DFT results

We ran r2SCAN shifted to the HSE06 gap on O5SiTiZn (Cc) and found that its refractive index at long wavelengths is 1.90, its electronic permittivity is 3.62, its refractive index at 589 nm is 1.95, its birefringence at long wavelengths is 0.066, its birefringence at 589 nm is 0.073 and its Abbe number is 29.